Calculated properties

Calculations on MgPd3Au2 (space group Cmmm) with r²SCAN yield an EFG tensor eigenvalue V_zz for Mg of 0.19 ×10²¹ V/m², a magnesium electric field gradient (EFG) asymmetry parameter of 0.40, a Mg NQCC (absolute value) of 0.917 MHz and a maximum magnesium nuclear quadrupole resonance (NQR) frequency of 0.267 MHz. With r²SCAN+rVV10, we obtain for SrMgBr₄ (space group P2/m) an EFG tensor eigenvalue V_zz for Sr of -4.12 ×10²¹ V/m², a strontium electric field gradient (EFG) asymmetry parameter of 0.40, a Sr NQCC (absolute value) of 30.4 MHz, a maximum strontium nuclear quadrupole resonance (NQR) frequency of 5.00 MHz, an EFG tensor eigenvalue V_zz for Mg of 0.40 ×10²¹ V/m² and a magnesium electric field gradient (EFG) asymmetry parameter of 0.11. With r²SCAN, we obtain for Cu3Rh3S8 (space group R-3m) an EFG tensor eigenvalue V_zz for Rh of -4.39 ×10²¹ V/m² and a rhodium electric field gradient (EFG) asymmetry parameter of 0.11. With r²SCAN, we obtain for Sc₂GaF₉ (space group P-3m1) an EFG tensor eigenvalue V_zz for Sc of -0.20 ×10²¹ V/m², a scandium electric field gradient (EFG) asymmetry parameter of 0.00, a Sc NQCC (absolute value) of 1.07 MHz, a maximum scandium nuclear quadrupole resonance (NQR) frequency of 0.230 MHz, an EFG tensor eigenvalue V_zz for Ga of 0.27 ×10²¹ V/m² and a gallium electric field gradient (EFG) asymmetry parameter of 0.00.